Calculated properties

We ran r²SCAN on Ir on Zn's site in zinc-blende ZnSe in F-43m and found that its Bader charge of the Ir atom (defect charge +2) is 0.32 e, its Bader charge of the Ir atom (defect charge 0) is 0.25 e and its Bader charge of the Ir atom (defect charge -1) is 0.01 e.